First-principles data

low-density amorphous InGaZnO4 (5.24 g/cm³), Zn atom (bonded to 3 O; 3.10 Å from the defect) at interstitial H (charge -1; as a hydroxyl; nearest metals Ga at 2.5 Å, In at 2.8 Å, Zn at 3.1 Å, Ga at 3.2 Å and Zn at 5.4 Å) | r²SCAN (remark: such values missed their lab check; a learned potential made the glass; it may ionize in a larger cell; metals trap two of the electrons, and in HSE06 such forms are almost never as stable as charge +1; includes a lasting rearrangement of the glass) | C_Q(⁶⁷Zn) 58.2 MHz | asymmetry parameter of the nuclear quadrupole interaction 0.33